DFT results

Calculations on the gas-phase insertion SiHCl3 + GeH2 → GeH3SiCl3 with ωB97X-D3(BJ) yield a charge on the silicon centre in the product by Hirshfeld partitioning of 0.26 e and a charge on the germanium centre in the product by Hirshfeld partitioning of 0.19 e.